Calculated properties

## Cd4ZnS2Se3 [Imm2], (100)-oriented surface, 6.2 Å thick film
PBEsol results
surface formation energy: 0.41 J m-2